Computed values

With r2SCAN, we obtain for an extra S atom in amorphous W2N (mean over cells, most stable site half filled in equilibrium with ideal triplet S2 gas) (remark: not checked against measurements; a site's energy may be too low, if the glass itself settled; a cell of the glass isn't fully settled; a most stable site has a host atom moved to another place, and a lower one may have been missed; the glass itself settled at a site, which makes this unsure; a learned potential made the glass) a log₁₀[p$_{gas}$(25 °C)/bar] of -46.3, a log₁₀[p$_{gas}$(100 °C)/bar] of -34.9 and a log₁₀[p$_{gas}$(400 °C)/bar] of -14.8.

Calculations on an added oxygen atom in amorphous W$_4$N (mean over supercells, 50 % occupancy of the lowest-energy site vs. ideal triplet O$_2$ gas) with PBEsol on rescaled r²SCAN geometries (remark: not checked against measurements; a site's energy may be too low, if the glass itself settled; a most stable site has a host atom moved to another place, and a lower one may have been missed; the glass itself settled at a site, which makes this unsure; a cell of the glass isn't fully settled; the search's rougher settings may have chosen the wrong site or path; a learned potential made the glass) yield a log₁₀[p$_{gas}$(25 °C)/bar] of -87.1, a log₁₀[p$_{gas}$(100 °C)/bar] of -67.6 and a log₁₀[p$_{gas}$(400 °C)/bar] of -33.2.

With RPBE on rescaled r²SCAN geometries, we obtain for an added argon atom in amorphous Ti$_{35}$Si$_{22}$N$_{43}$ (mean over cells, most stable site half filled in equilibrium with ideal Ar gas) (remark: not checked against measurements; a most stable site has a host atom moved to another place, and a lower one may have been missed; a learned potential made the glass) a log₁₀[p$_{gas}$(25 °C)/bar] of 51.0, a log₁₀[p$_{gas}$(100 °C)/bar] of 42.0 and a log₁₀[p$_{gas}$(400 °C)/bar] of 26.1.

With RPBE on rescaled r²SCAN geometries, we obtain for an extra Ar atom in amorphous WSi2 (mean over cells, most stable site half filled in equilibrium with ideal Ar gas) (remark: not checked against measurements; a site's energy may be too low, if the glass itself settled; a cell of the glass isn't fully settled; a most stable site has a host atom moved to another place, and a lower one may have been missed; a learned potential made the glass) a log₁₀[p$_{gas}$(25 °C)/bar] of 84.7, a log₁₀[p$_{gas}$(100 °C)/bar] of 69.1 and a log₁₀[p$_{gas}$(400 °C)/bar] of 41.3.

Calculations on an added chlorine atom in amorphous Ta$_{50}$C$_{25}$N$_{25}$ (averaged over structural models, half occupation of the deepest site at equilibrium with ideal-gas Cl$_2$) with r2SCAN (remark: not checked against measurements; a site's energy may be too low, if the glass itself settled; a most stable site has a host atom moved to another place, and a lower one may have been missed; the glass itself settled at a site, which makes this unsure; a learned potential made the glass) yield a log₁₀[p$_{gas}$(25 °C)/bar] of -12.5, a log₁₀[p$_{gas}$(100 °C)/bar] of -8.1 and a log₁₀[p$_{gas}$(400 °C)/bar] of -0.4.